Calculated properties

formula & case & functional & remark & result \\
\hline
the reaction BHI* → BI* + H* on Mo(321) & - & harmonic transition-state theory on optB88-vdW//rev-vdW-DF2 & the same calculation in rev-vdW-DF2 missed its lab check on barriers; a lower path, on which other bonds change too, may exist; further bonds break past the saddle & log10 of the forward rate constant in s⁻¹ at 200 °C 6.0; log10 of the forward rate constant in s⁻¹ at 300 °C 7.3; log10 of the forward rate constant in s⁻¹ at 400 °C 8.2; base-10 logarithm of the per-site reverse rate constant in s⁻¹ at 300 °C and unit coverages 5.9 \\
reaction Ru(C6H6)(tmm)* → Ru(CH2C(CH)CH2)(C6H6)* + H* on Ru(0001) precovered with 12.6 O per nm² & 1.59 nm² cell, tmm: trimethylenemethane & harmonic transition-state theory on rev-vdW-DF2 & this method missed its lab check on clean surfaces' barriers; includes a transfer of charge that depends on the cell, and is probably overstated; the barrier may be too low, as DFT didn't follow the whole path & log10 of the forward rate constant in s⁻¹ at 200 °C 2.0; log10 of the forward rate constant in s⁻¹ at 300 °C 3.7; log10 of the forward rate constant in s⁻¹ at 400 °C 5.0 \\